DFT results

| Compound | Space group | Case | Method | Result |
|---|---|---|---|---|
| ScZrMo2C4 | P-3m1 | - | PBEsol | net magnetization 0.00 μ_B/atom |
| Zn$_8$Al | R-3m | - | a calculation of the electrons' pair interaction (RPA screening on LDA's bands, with Morel-Anderson retardation) | μ* (ħω_ph = 25 meV) 0.08 |
| Pt$_2$Al$_3$ | P-3m1 | - | rev-vdW-DF2 | average volume per atom 16.1 Å3/atom |
| lithium iodide (LiI) | P4/nmm | temperature: 300, bands: hse06, carriers: holes, doping: 19 | strained cells' stresses (r2SCAN+rVV10) | longitudinal elastic stiffness given to AMSET 17 GPa |
| Rb$_4$UO$_5$ | I4 | temperature: 300 | Boltzmann equation in PET-OMat, on a structure that the potential relaxed and DFT didn't | fractional contribution of the wave-like channel to κ$_{ph}$ at T = 300 K from the BTE using a machine-learning potential (MLP) 11 %; MLIP-BTE ratio of four-phonon to total scattering for heat-conducting modes at T = 300 K 13 %; mean free path above which phonons carry half of the heat at 300 K (Boltzmann transport, machine-learned potential) 17.5 nm |
| CsSnI$_2$Cl | Pnma | - | r2SCAN+rVV10 | electron band mass 0.82 m_e |
| Ruddlesden-Popper cesium tetrachlorocadmate | - | - | r2SCAN+rVV10 | ρ 3.74 g/cm3; energy above the lowest-energy combination of other phases -2 meV/atom; cohesive energy E$_c$ 3.17 eV atom⁻¹ |
| La$_2$Tl$_2$Te | P6$_3$/mmc | - | r2SCAN+rVV10 | ρ 8.32 g/cm3; cohesive energy E$_c$ 4.17 eV atom⁻¹; density of states at the Fermi energy 0.08 per eV per atom |